First-principles data

Formula & Symmetry & Functional & Remark & Energy per atom referenced to the Aem2 structure [meV per atom] \\
\hline
tetragonal Cd2GeSe4 & I-42m, #121 & PBEsol+D3(BJ) & doubtful: it includes the strain energy of another functional's geometry & -25.71 \\